Calculated properties

DD-RSH-CAM predicts that Al at an interstitial site in α-As₂Se₃ (remark: this charge state isn't settled) has a distance between Al and its nearest neighbor Se in the +3 charge state of 2.50 Å and a distance between Al and its nearest neighbor Se in the +1 charge state of 2.35 Å.